{"compound": "Si2CGe", "space_group": "Pmn21", "method": "LDA", "N(E) within ~0.2 eV of EF [states/eV per atom]": 0.115}
{"compound": "Zn4MgS5", "space_group": "I-4", "system": "(100) facet, 17.1 Å thick film", "method": "r2SCAN+rVV10", "ionization potential [eV]": 6.3}